DFT results

PtMnSb [No. 216] was studied in DFT-PBEsol, where its net moment equals 1.34 μB per atom. When it is measured, the saturation moment per atom is 1.3 μB (C1b, approximate value). Within DFT-PBE, NiCoIn [No. 194] is found to have a net moment of 0.31 μB per atom. Zr2V3N5 [No. 166] was studied in DFT (LDA), where its net moment equals 0.00 μB per atom. Within DFT-HSE06, NbCrN2 [No. 123] is found to have a net moment of 0.58 μB per atom. BaCoGe [P213] was studied in DFT-PBE, where its net moment equals 0.01 μB per atom. Within HSEsol, VSnAs2Cl2 [P2/m] (at 2 GPa) is found to have a net moment of 0.24 μB per atom. Within DFT-PBE, Hf2Fe2In [No. 127] is found to have a net moment of 0.57 μB per atom. Within DFT-r2SCAN, LiCrAsO4 [No. 62] is found to have a net moment of 0.00 μB per atom. Within r2SCAN+rVV10, SrMn2P2 [No. 164] (remark: doubtful: it relaxed to a cell whose proportions differ from the given one's by over 8%) is found to have a net moment of 1.95 μB per atom. beta-manganese dioxide [No. 136] (under biaxial strain of -0.5% in the (100) plane) was studied in DFT-PBE, where its net moment equals 0.00 μB per atom. magnetite (iron(II,III) oxide) (pressure: 2 GPa) was studied in DFT-PBE, where its net moment equals 0.57 μB per atom. As measured, Fe3O4 (Fd-3m) at ambient pressure has a saturation moment per atom of 0.586 μB (approximate). Fe2CoCu [No. 10] (under biaxial strain of +1.2% in the (001) plane) was studied in DFT-PBEsol, where its net moment equals 1.69 μB per atom.